Computed values

Within PBE with spin-orbit coupling, by independent particles and with the shift to HSE06's gap, NaLuO2 (I41/amd) (gap: HSE06, wavelength: 589, thickness: 500) is found to have an electronic permittivity by independent particles with spin-orbit coupling of 3.57.